Calculated properties

Within r²SCAN, Sc2CoGa (space group Fm-3m) is found to have a Ga 4p orbital occupancy per atom of 2.9 and an occupied Ga 4p band centre relative to EF of -2.27 eV. Within r²SCAN, orthorhombic Ca₂Zn₅Si (space group Cmcm, #63) is found to have a color coordinate L* of 81, an a* of -3, a CIE b* of 2 and a CIELAB chroma C* of 4. Within r2SCAN+rVV10, monoclinic MgGaAlTe₂Se₂ (space group C2, #5) is found to have a C11 of 74.2 GPa, a C12 of 31.1 GPa, a C13 of 14.7 GPa, a C22 of 47.5 GPa, a C23 of 30.0 GPa and a C33 of 56.8 GPa. Within r²SCAN, trigonal ScRh₃Sn₂ (space group P3̄m1, #164) is found to have a density of states at the Fermi level with spin-orbit coupling of 0.63 per eV per atom. hexagonal MgZrCu (space group P6̄2m, #189) was studied in r²SCAN, where its mean atoms-in-molecules (AIM) basin volume for Mg equals 6.2 Å³, its mean atoms-in-molecules (AIM) basin volume for Zr equals 19.2 Å³ and its mean atoms-in-molecules (AIM) basin volume for Cu equals 29.0 Å³. Within r2SCAN+rVV10, trigonal Cs₃PbHg₂Cl₉ (space group P3̄m1, #164) is found to have a valence-band hole effective mass within the ab plane of 0.49 mₑ and a mh* (∥ c) of 0.50 mₑ. Within r2SCAN with spin–orbit coupling, monoclinic Ca₂CdCl₆ (space group C2/m, #12) is found to have a VB spin splitting of 0.00 meV, a linear spin-splitting coefficient for holes of 0.00 eV Å, a spin splitting ΔCB of 0.00 meV and a conduction-band spin-splitting coefficient α of 0.00 eV Å. Within r2SCAN+rVV10, tetragonal Ba₂IBrF₂ (space group P4mm, #99) is found to have an E_hull of 9 meV atom⁻¹, an atomisation energy per atom of 4.87 eV atom⁻¹, a calculated density of 5.33 g/cm3 and a SOC-corrected formation energy of -3.343 eV atom⁻¹. monoclinic AcAgMgTe₃ (space group P2₁/m, #11) was studied in r2SCAN+rVV10, where its formation enthalpy equals -1.15 eV atom⁻¹. monoclinic K₂PbThTe₄ (space group P2/m, #10) was studied in r2SCAN+rVV10 shifted to the HSE06 gap, where its n(589 nm, E ⊥ ab) equals 2.77, its b-axis refractive index at 589 nm equals 3.28 and its RI at 589 nm (along a) equals 3.31. tetragonal CaPdCuGe₂ (space group I4̄m2, #119) was studied in r²SCAN, where its hyperbolic bandwidth equals 0.00 eV and its average interband contribution to Im(ε) in the 800–2500 nm range equals 18. Within r²SCAN, Ca3Pd2P4 (space group C2/m) is found to have a N(EF) of 0.34 per eV per atom. Within r²SCAN, monoclinic Ba₃Ir₂Sn₄ (space group C2/m, #12) is found to have a C11 of 50.5 GPa, a C12 of 42.1 GPa, a C13 of 23.1 GPa, a C22 of 96.7 GPa, a C23 of 20.6 GPa and a C33 of 112 GPa. Within r²SCAN, tetragonal Ti₂MoNi₉ (space group P4/mmm, #123) is found to have a Ti magnetic moment of 0.05 μB and a Mo magnetic moment of 0.85 μB. Within r2SCAN+rVV10, Ba2RuCuN (space group P4/mmm) is found to have a Ba 5p orbital occupancy per atom of 6.0, an occupied Ba 5p band centre relative to EF of -13.42 eV, a Ru 4d orbital occupancy per atom of 7.2, an occupied Ru 4d band centre relative to EF of -1.75 eV, a Cu 3d orbital occupancy per atom of 9.9 and an occupied Cu 3d band centre relative to EF of -2.47 eV. monoclinic FrBeCl₃ (space group C2/m, #12) was studied in r2SCAN+rVV10, where its volume equals 28.7 Å^3/atom. Within r2SCAN+rVV10, monoclinic C₁₆H₂₄Cl₄CuN₂ (space group C2, #5) is found to have a magnetization of 0.024 T. orthorhombic Fr₃KH₄ (space group Cmmm, #65) was studied in r2SCAN+rVV10, where its main component Vzz of the EFG tensor at K equals 0.69 ×10²¹ V/m², its asymmetry parameter η of the K EFG tensor equals 0.50, its absolute value of eQV_zz/h at the potassium nucleus equals 1.00 MHz and its K NQR frequency ν_NQR (highest line) equals 0.522 MHz. rhombohedral Ba₂AuI (space group R3m, #160) was studied in HSE, where its theoretical electronic band gap Eg with SOC included equals 0.00 eV. The Mössbauer signal from 119Sn nuclei in monoclinic CsKSnO₃ (space group C2/c, #15) was studied in r²SCAN, where its Sn isomer shift δ (vs. CaSnO₃ or SnO₂) equals 0.48 mm/s, its Sn Mössbauer ΔEQ equals 0.93 mm/s, its main component Vzz of the EFG tensor at Sn equals -9.84 ×10²¹ V/m² and its asymmetry parameter η of the Sn EFG tensor equals 0.96. Within r2SCAN+rVV10, triclinic C₁₈H₁₂N₂O₂ (space group P1̄, #2) is found to have a formation enthalpy of 0.01 eV atom⁻¹. Within r²SCAN, tetragonal ZrInAl (space group I4₁/amd, #141) is found to have a bulk modulus K of 100 GPa. rhombohedral Hf₂V₃Mn (space group R3̄m, #166) was studied in r²SCAN, where its density of states at the Fermi level with spin-orbit coupling equals 0.90 per eV per atom and its E_coh with spin-orbit coupling equals 4.96 eV atom⁻¹. Within r²SCAN, monoclinic SrCa₂LaS₄ (space group P2/m, #10) is found to have a bare plasma frequency ωpl of 3.24 eV, an rms Fermi velocity ⟨v_F²⟩^(1/2) of 6.24 ×10⁵ m/s, a bulk resistivity × electron mean free path of 29.4 ×10⁻¹⁶ Ω m², a minimum plasma energy ħω_p of 2.99 eV, a maximum plasma frequency of 3.45 eV and a resistivity × MFP along the best axis of 26.6 ×10⁻¹⁶ Ω m². Within r²SCAN, hexagonal Y₃Mg₃RhPtCu (space group P6̄, #174) is found to have an average Bader charge of Y of 1.58 e, an average Bader charge of Mg of 1.34 e, an average Bader charge of Rh of -2.89 e, an average Bader charge of Pt of -2.84 e and an average Bader charge of Cu of -3.02 e. tetragonal SrRhGe₂Si (space group I4mm, #107) was studied in r²SCAN, where its real dielectric function ε1(633 nm) equals -9.1 and its imaginary part of the dielectric function at 633 nm equals 13. orthorhombic La₅Ge₂P₂ (space group Cmce, #64) was studied in r2SCAN+rVV10, where its volume equals 27.1 Å^3/atom. Within r²SCAN, tetragonal Hf₅Mn₄Ga (space group P4/mmm, #123) is found to have a volume of 16.8 Å^3/atom. tetragonal ordered SrIn₂Ga₁.₅Al₀.₅ (space group P4̄m2, #115) was studied in r²SCAN, where its real dielectric function ε1(633 nm) equals 2.4 and its imaginary part of the dielectric function at 633 nm equals 31. tetragonal AcScO₂Se (space group P4mm, #99) was studied in r²SCAN, where its formation enthalpy equals -3.29 eV atom⁻¹. monoclinic PtSnF₆ (space group C2/m, #12) was studied in r2SCAN+rVV10, where its volume equals 14.2 Å^3/atom. Within r2SCAN+rVV10, monoclinic C₉H₁₃ClN₂O₆ (space group P2₁, #4) is found to have a mean atoms-in-molecules (AIM) basin volume for C of 9.2 Å³, a mean atoms-in-molecules (AIM) basin volume for H of 4.0 Å³, a mean atoms-in-molecules (AIM) basin volume for O of 17.0 Å³, a mean atoms-in-molecules (AIM) basin volume for N of 9.4 Å³ and a mean atoms-in-molecules (AIM) basin volume for Cl of 33.0 Å³.